Crystal & Case & Method & Remark & Binding energy E_b of the chlorine 2p3/2 level with respect to the vacuum level of the surface without adsorbates (calibrated to one measured line) [eV] \\
\hline
dehydrated a-SiO2 surface carrying free OH groups (1.4 per nm²) alongside strained, exposed Si atoms & Cl atom (bonded to Si of the surface) of reacted BCl3 (split into BCl2 (on O) and Cl (on Si)), areal coverage of 0.69 per square nanometer & HSE06 ΔSCF on r2SCAN+rVV10 geometries & its lab check passed, but had no case like this; one small patch, and a learned potential made the glass; the surface is metastable, as it has a lower form; other products may be lower & 206.04 \\
amorphous Al2O3 with 7.2 OH per nm² & Cl atom (bonded to Sn; Cl-Sn 2.34 Å; one of 2 alike) of intact adsorbed SnCl4, coverage 0.90 per nm² & r2SCAN ΔSCF on r2SCAN+rVV10 geometries & its lab check passed, but had no case like this; one small patch, and a learned potential made the glass; the surface is metastable, as it has a lower form & 203.43 \\
hydroxylated (-111) surface of monoclinic HfO2 with 2.3 terminal and 2.3 bridging OH groups per nm² & Cl atom (in ClF, which has no bond to the surface; bonded to F) of reacted ClF3 (split into ClF2 (on Hf) and F (on Hf)), areal coverage of 0.76 per square nanometer & PBEsol ΔSCF on r2SCAN+rVV10 geometries & its lab check passed, but had no case like this; other products may be lower; less sure, as electrons probably drifted into a level that the hole pulls down & 205.55 \\